We ran r2SCAN+rVV10 on a freestanding (-101)-oriented monoclinic ZrO2 (P21/c) thin film with a thickness of 8 cation layers (H2O coverage of 3 per 35 Å² on each side) (remark: not checked against measurements) and found that its energy with respect to the bulk monoclinic (P21/c) phase and isolated H2O at 0 K is -77.4 meV per cation.